DFT results

Compound; Symmetry; Functional; Electrons per atom (filled shells, Ru 4d); Band centre from the valence band top (filled shells, Ru 4d) [eV]; Electrons per atom (filled shells, O 2p); Band centre from the valence band top (filled shells, O 2p) [eV]
La2NiRuO6; R-3, No. 148; r2SCAN+U; 5.9; -3.89; 4.9; -4.00